Within r2SCAN shifted to the HSE06 gap, Ag2Bi2PdO6 (C2/m) is found to have a calculated absorption onset relative to the band gap of 0.29 eV, an energy at which direct absorption first reaches 10 per micrometre of 2.21 eV, an α at 589 nm (direct transitions only) of 5.8 per μm and a η_max of an ideal 0.5 μm thick solar cell (direct transitions only) of 23.1 %.
Within r2SCAN shifted to the HSE06 gap, CeMgS₃ (P2₁/m, #11) is found to have a calculated absorption onset relative to the band gap of 0.15 eV, an energy at which direct absorption first reaches 10 per micrometre of 1.39 eV, an α at 589 nm (direct transitions only) of 36 per μm and a η_max of an ideal 0.5 μm thick solar cell (direct transitions only) of 24.0 %.
Fr₂PtP₂ (Cmcm, #63) was studied in r2SCAN+rVV10 shifted to the HSE06 gap, where its calculated absorption onset relative to the band gap equals 0.53 eV, its energy at which direct absorption first reaches 10 per micrometre equals 2.27 eV, its α at 589 nm (direct transitions only) equals 1.7 per μm and its η_max of an ideal 0.5 μm thick solar cell (direct transitions only) equals 17.9 %.
LaAgPoS (R3̄m, #166) was studied in r2SCAN+rVV10 shifted to the HSE06 gap, where its calculated absorption onset relative to the band gap equals 0.13 eV, its energy at which direct absorption first reaches 10 per micrometre equals 2.44 eV, its α at 589 nm (direct transitions only) equals 2.2 per μm and its η_max of an ideal 0.5 μm thick solar cell (direct transitions only) equals 20.0 %.
Li3Cr2PuSe6 (C2/m) was studied in r2SCAN shifted to the HSE06 gap, where its calculated absorption onset relative to the band gap equals 0.39 eV, its energy at which direct absorption first reaches 10 per micrometre equals 1.66 eV, its α at 589 nm (direct transitions only) equals 15 per μm and its η_max of an ideal 0.5 μm thick solar cell (direct transitions only) equals 21.7 %.
BaBi2S4 (Cmcm) was studied in r2SCAN+rVV10 shifted to the HSE06 gap, where its calculated absorption onset relative to the band gap equals 0.23 eV, its energy at which direct absorption first reaches 10 per micrometre equals 2.49 eV, its α at 589 nm (direct transitions only) equals 3.8 per μm and its η_max of an ideal 0.5 μm thick solar cell (direct transitions only) equals 25.7 %.
Tl₂MnTi₂S₆ (C2/m, #12) was studied in r2SCAN shifted to the HSE06 gap, where its calculated absorption onset relative to the band gap equals 0.19 eV, its energy at which direct absorption first reaches 10 per micrometre equals 1.46 eV, its α at 589 nm (direct transitions only) equals 16 per μm and its η_max of an ideal 0.5 μm thick solar cell (direct transitions only) equals 27.2 %.
Ag2HgICl3 (Cm) was studied in r2SCAN+rVV10 shifted to the HSE06 gap, where its calculated absorption onset relative to the band gap equals 0.57 eV, its energy at which direct absorption first reaches 10 per micrometre equals 3.30 eV, its α at 589 nm (direct transitions only) equals 0.00 per μm and its η_max of an ideal 0.5 μm thick solar cell (direct transitions only) equals 8.8 %.
Ag3AlS3 (P21/c) was studied in r2SCAN shifted to the HSE06 gap, where its calculated absorption onset relative to the band gap equals 0.48 eV, its energy at which direct absorption first reaches 10 per micrometre equals 3.04 eV, its α at 589 nm (direct transitions only) equals 1.7 per μm and its η_max of an ideal 0.5 μm thick solar cell (direct transitions only) equals 17.0 %.
Within r2SCAN+rVV10 shifted to the HSE06 gap, CaLa2Se4 (I-42d) is found to have a calculated absorption onset relative to the band gap of 0.23 eV, an energy at which direct absorption first reaches 10 per micrometre of 3.14 eV, an α at 589 nm (direct transitions only) of 0.00 per μm and a η_max of an ideal 0.5 μm thick solar cell (direct transitions only) of 7.0 %.
CuPd2O5 (C2/c) was studied in r2SCAN shifted to the HSE06 gap, where its calculated absorption onset relative to the band gap equals 0.12 eV, its energy at which direct absorption first reaches 10 per micrometre equals 2.01 eV, its α at 589 nm (direct transitions only) equals 13 per μm and its η_max of an ideal 0.5 μm thick solar cell (direct transitions only) equals 27.3 %.
Within r2SCAN shifted to the HSE06 gap, CsRu(SO4)2 (C2/m) is found to have a calculated absorption onset relative to the band gap of 0.41 eV, an energy at which direct absorption first reaches 10 per micrometre of 3.48 eV, an α at 589 nm (direct transitions only) of 0.00 per μm and a η_max of an ideal 0.5 μm thick solar cell (direct transitions only) of 3.2 %.
Within r2SCAN shifted to the HSE06 gap, Ga₅P₃Se₃ (Pmm2, #25) is found to have a calculated absorption onset relative to the band gap of 0.74 eV, an energy at which direct absorption first reaches 10 per micrometre of 3.28 eV, an α at 589 nm (direct transitions only) of 0.45 per μm and a η_max of an ideal 0.5 μm thick solar cell (direct transitions only) of 13.9 %.
Within r2SCAN shifted to the HSE06 gap, CuRuO(AsO₄) (P1̄, #2) is found to have a calculated absorption onset relative to the band gap of 0.08 eV, an energy at which direct absorption first reaches 10 per micrometre of 1.64 eV, an α at 589 nm (direct transitions only) of 12 per μm and a η_max of an ideal 0.5 μm thick solar cell (direct transitions only) of 29.3 %.
Within r2SCAN+rVV10 shifted to the HSE06 gap, BaAgInP2 (C2/m) is found to have a calculated absorption onset relative to the band gap of 0.28 eV, an energy at which direct absorption first reaches 10 per micrometre of 2.11 eV, an α at 589 nm (direct transitions only) of 9.9 per μm and a η_max of an ideal 0.5 μm thick solar cell (direct transitions only) of 17.0 %.
Rb2ZrSe3 (Cmcm) was studied in r2SCAN+rVV10 shifted to the HSE06 gap, where its calculated absorption onset relative to the band gap equals 0.02 eV, its energy at which direct absorption first reaches 10 per micrometre equals 2.26 eV, its α at 589 nm (direct transitions only) equals 1.7 per μm and its η_max of an ideal 0.5 μm thick solar cell (direct transitions only) equals 20.8 %.
RbScGeSe₃ (P2₁/m, #11) was studied in r2SCAN+rVV10 shifted to the HSE06 gap, where its calculated absorption onset relative to the band gap equals 0.12 eV, its energy at which direct absorption first reaches 10 per micrometre equals 2.23 eV, its α at 589 nm (direct transitions only) equals 5.5 per μm and its η_max of an ideal 0.5 μm thick solar cell (direct transitions only) equals 27.0 %.
Rb₃AgGe₄ (Pmmn, #59) was studied in r2SCAN shifted to the HSE06 gap, where its calculated absorption onset relative to the band gap equals 0.47 eV, its energy at which direct absorption first reaches 10 per micrometre equals 1.98 eV and its η_max of an ideal 0.5 μm thick solar cell (direct transitions only) equals 17.9 %.
Within r2SCAN shifted to the HSE06 gap, Y6CrSi2S14 (P1) is found to have a calculated absorption onset relative to the band gap of 0.07 eV, an energy at which direct absorption first reaches 10 per micrometre of 4.26 eV, an α at 589 nm (direct transitions only) of 1.5 per μm and a η_max of an ideal 0.5 μm thick solar cell (direct transitions only) of 23.1 %.
Sr₂BiGaO₆ (I4/m, #87) was studied in r2SCAN shifted to the HSE06 gap, where its calculated absorption onset relative to the band gap equals 0.53 eV, its energy at which direct absorption first reaches 10 per micrometre equals 2.71 eV, its α at 589 nm (direct transitions only) equals 0.018 per μm and its η_max of an ideal 0.5 μm thick solar cell (direct transitions only) equals 12.2 %.
V₂I₃Br₃ (Pm, #6) was studied in r2SCAN+U+rVV10 shifted to the HSE06 gap, where its calculated absorption onset relative to the band gap equals 0.14 eV, its energy at which direct absorption first reaches 10 per micrometre equals 2.29 eV, its α at 589 nm (direct transitions only) equals 5.2 per μm and its η_max of an ideal 0.5 μm thick solar cell (direct transitions only) equals 21.5 %.
MgZn₂As₂ (P3̄m1, #164) was studied in r2SCAN shifted to the HSE06 gap, where its calculated absorption onset relative to the band gap equals 1.14 eV, its energy at which direct absorption first reaches 10 per micrometre equals 2.33 eV, its α at 589 nm (direct transitions only) equals 2.6 per μm and its η_max of an ideal 0.5 μm thick solar cell (direct transitions only) equals 6.8 %.
Rb₄US₅ (I4/m, #87) was studied in r2SCAN shifted to the HSE06 gap + spin-orbit coupling, where its calculated absorption onset relative to the band gap equals 0.25 eV, its energy at which direct absorption first reaches 10 per micrometre equals 2.17 eV, its α at 589 nm (direct transitions only) equals 6.2 per μm and its η_max of an ideal 0.5 μm thick solar cell (direct transitions only) equals 18.9 %.
Within r2SCAN+U shifted to the HSE06 gap, Ca2AlVO5 (Cm) is found to have a calculated absorption onset relative to the band gap of 0.14 eV, an energy at which direct absorption first reaches 10 per micrometre of 2.78 eV, an α at 589 nm (direct transitions only) of 0.00 per μm and a η_max of an ideal 0.5 μm thick solar cell (direct transitions only) of 6.9 %.
K2PbNpSe4 (P2/m) was studied in r2SCAN+rVV10 shifted to the HSE06 gap, where its calculated absorption onset relative to the band gap equals 0.19 eV, its energy at which direct absorption first reaches 10 per micrometre equals 2.24 eV, its α at 589 nm (direct transitions only) equals 1.5 per μm and its η_max of an ideal 0.5 μm thick solar cell (direct transitions only) equals 25.2 %.
Within r2SCAN shifted to the HSE06 gap, CdZn₄Se₅ (P3m1, #156) is found to have a calculated absorption onset relative to the band gap of 0.17 eV, an energy at which direct absorption first reaches 10 per micrometre of 3.61 eV, an α at 589 nm (direct transitions only) of 1.2 per μm and a η_max of an ideal 0.5 μm thick solar cell (direct transitions only) of 20.6 %.
Cs₂CoI₅ (I4mm, #107) was studied in r2SCAN+U+rVV10 shifted to the HSE06 gap, where its calculated absorption onset relative to the band gap equals 0.06 eV, its energy at which direct absorption first reaches 10 per micrometre equals 0.62 eV, its α at 589 nm (direct transitions only) equals 4.3 per μm and its η_max of an ideal 0.5 μm thick solar cell (direct transitions only) equals 9.6 %.
Ag₂CdSiTeSe₃ (Cm, #8) was studied in r2SCAN+rVV10 shifted to the HSE06 gap, where its calculated absorption onset relative to the band gap equals 0.24 eV, its energy at which direct absorption first reaches 10 per micrometre equals 2.66 eV, its α at 589 nm (direct transitions only) equals 4.9 per μm and its η_max of an ideal 0.5 μm thick solar cell (direct transitions only) equals 26.6 %.
Within r2SCAN+rVV10 shifted to the HSE06 gap, Sc2Te3 (C2/m) is found to have a calculated absorption onset relative to the band gap of 1.03 eV, an energy at which direct absorption first reaches 10 per micrometre of 1.93 eV, an α at 589 nm (direct transitions only) of 18 per μm and a η_max of an ideal 0.5 μm thick solar cell (direct transitions only) of 6.5 %.
Within r2SCAN+rVV10 shifted to the HSE06 gap, Y₂HgI₆ (P3̄1m, #162) is found to have a calculated absorption onset relative to the band gap of 0.43 eV, an energy at which direct absorption first reaches 10 per micrometre of 3.07 eV, an α at 589 nm (direct transitions only) of 0.00 per μm and a η_max of an ideal 0.5 μm thick solar cell (direct transitions only) of 4.2 %.
Within r2SCAN shifted to the HSE06 gap, Ca₂LaCu₂GaO₇ (P1, #1) is found to have a calculated absorption onset relative to the band gap of 0.68 eV, an energy at which direct absorption first reaches 10 per micrometre of 3.42 eV, an α at 589 nm (direct transitions only) of 0.00 per μm and a η_max of an ideal 0.5 μm thick solar cell (direct transitions only) of 2.9 %.
Nd₂TeS₂ (P3̄m1, #164) was studied in r2SCAN+rVV10 shifted to the HSE06 gap (remark: 4f levels left out), where its calculated absorption onset relative to the band gap equals 0.52 eV, its energy at which direct absorption first reaches 10 per micrometre equals 3.26 eV, its α at 589 nm (direct transitions only) equals 0.00 per μm and its η_max of an ideal 0.5 μm thick solar cell (direct transitions only) equals 5.0 %.